Simulation summary

[r2SCAN meta-GGA] Zr15WO32 (P1): density = 6.35 g/cm³, energy above competing phases = 37 meV/atom, cohesive energy = 7.44 eV/atom
[r2SCAN meta-GGA] Mn2As (P4/nmm): density = 6.52 g/cm³, energy above competing phases = -3 meV/atom, cohesive energy = 3.47 eV/atom, states at Fermi level = 0.42 per eV per atom
[r2SCAN meta-GGA] Ti3Bi (Cmcm): density = 7.78 g/cm³, energy above competing phases = 38 meV/atom, cohesive energy = 4.24 eV/atom, states at Fermi level = 0.89 per eV per atom
[r2SCAN meta-GGA] Li3PdCu3 (P63/m): density = 5.97 g/cm³, energy above competing phases = 41 meV/atom, cohesive energy = 3.06 eV/atom, states at Fermi level = 0.28 per eV per atom
[r2SCAN meta-GGA] Li3Ag2 (P4/mmm): density = 4.78 g/cm³, energy above competing phases = 25 meV/atom, cohesive energy = 2.23 eV/atom, states at Fermi level = 0.31 per eV per atom
[r2SCAN meta-GGA] Ga3AlAs4 (I-42m): density = 4.88 g/cm³, energy above competing phases = 3 meV/atom, cohesive energy = 3.44 eV/atom
[r2SCAN meta-GGA] Ba2Y2O5 (Ima2): density = 5.29 g/cm³, energy above competing phases = 53 meV/atom, cohesive energy = 6.30 eV/atom
[r2SCAN meta-GGA] Ag2HgSnTe2S2 (C2): density = 6.15 g/cm³, energy above competing phases = 42 meV/atom, cohesive energy = 2.72 eV/atom
[r2SCAN meta-GGA] Mn2Al5 (P63/mmc): density = 3.97 g/cm³, energy above competing phases = 12 meV/atom, cohesive energy = 3.72 eV/atom, states at Fermi level = 0.28 per eV per atom
[r2SCAN meta-GGA] BaSrInSbO6 (F-43m): density = 6.66 g/cm³, energy above competing phases = 25 meV/atom, cohesive energy = 4.95 eV/atom
[r2SCAN+U] BaV3O8 (P21/m): density = 4.29 g/cm³, energy above competing phases = -16 meV/atom
[r2SCAN+rVV10] TlNb6Te8 (P-3): density = 8.06 g/cm³, energy above competing phases = -3 meV/atom, cohesive energy = 4.74 eV/atom, states at Fermi level = 0.36 per eV per atom
[r2SCAN meta-GGA] Rb3OF (C2/c): density = 3.28 g/cm³, energy above competing phases = 54 meV/atom, cohesive energy = 2.92 eV/atom
[DFT-LDA] Nb3Te (Pm-3n): density = 9.64 g/cm³, energy above competing phases = -2 meV/atom, states at Fermi level = 0.52 per eV per atom
[r2SCAN meta-GGA] AlB2-type ScB2: density = 3.67 g/cm³, energy above competing phases = -465 meV/atom, cohesive energy = 6.36 eV/atom, states at Fermi level = 0.28 per eV per atom; vs experiment: density = 3.67 g/cm³ (hexagonal)
[r2SCAN+rVV10] Sc2RuZn3 (R-3m): density = 6.69 g/cm³, energy above competing phases = 4 meV/atom, cohesive energy = 3.81 eV/atom, states at Fermi level = 0.55 per eV per atom
[r2SCAN meta-GGA] Cr7Se8 (C2/m): density = 5.61 g/cm³, energy above competing phases = 9 meV/atom, cohesive energy = 3.74 eV/atom, states at Fermi level = 0.36 per eV per atom; vs experiment: density = 5.91 g/cm³ (monoclinic, X-ray density, X-ray diffraction)
[r2SCAN+rVV10] Mg3Si4O10(O2) (Cc): density = 2.74 g/cm³, energy above competing phases = 118 meV/atom, cohesive energy = 5.93 eV/atom
[r2SCAN+rVV10] GdTeI (Pmmn): density = 5.86 g/cm³, energy above competing phases = 6 meV/atom, cohesive energy = 4.37 eV/atom
[r2SCAN meta-GGA] Ag3AsS4 (I-42m): density = 4.81 g/cm³, energy above competing phases = 10 meV/atom, cohesive energy = 3.05 eV/atom
[r2SCAN meta-GGA] HoIrGe (Pnma): density = 12.96 g/cm³, energy above competing phases = -38 meV/atom, states at Fermi level = 0.31 per eV per atom
[r2SCAN meta-GGA] Hf2Zr2N3 (C2/m): density = 10.19 g/cm³, energy above competing phases = 31 meV/atom, cohesive energy = 7.18 eV/atom, states at Fermi level = 0.35 per eV per atom
[r2SCAN meta-GGA] Ba2Cu2HfS5 (C2/m): density = 5.53 g/cm³, energy above competing phases = -26 meV/atom, cohesive energy = 4.96 eV/atom
[r2SCAN meta-GGA] ErCoC2 (Amm2): density = 8.98 g/cm³, energy above competing phases = -63 meV/atom, states at Fermi level = 0.35 per eV per atom